With r²SCAN, we obtain for SrPdCuSb2 (I-4m2) a states at the Fermi level per eV per atom of its element (Sr 4d) of 0.18, a states at the Fermi level per eV per atom of its element (Pd 4d) of 0.22, a states at the Fermi level per eV per atom of its element (Cu 3d) of 0.087, a states at the Fermi level per eV per atom of its element (Sb 5s) of 0.024 and a states at the Fermi level per eV per atom of its element (Sb 5p) of 0.32.
Calculations on the Zr-Au-Al compound ZrAu₃Al₂ (P6₃/mmc) with r²SCAN yield a states at the Fermi level per eV per atom of its element (Zr 4d) of 1.29, a states at the Fermi level per eV per atom of its element (Au 5d) of 0.11 and a states at the Fermi level per eV per atom of its element (Al 3p) of 0.32.
Calculations on the Zr-W-Fe compound ZrW₂Fe₉ (R3̄m) with r²SCAN yield a states at the Fermi level per eV per atom of its element (Zr 4d) of 0.36, a states at the Fermi level per eV per atom of its element (W 5d) of 0.85 and a states at the Fermi level per eV per atom of its element (Fe 3d) of 0.42.
Calculations on the Mg-Au-In compound Mg₅Au₄In (P4/mmm) with r²SCAN yield a states at the Fermi level per eV per atom of its element (Au 5d) of 0.042, a states at the Fermi level per eV per atom of its element (In 5s) of 0.13 and a states at the Fermi level per eV per atom of its element (In 5p) of 0.43.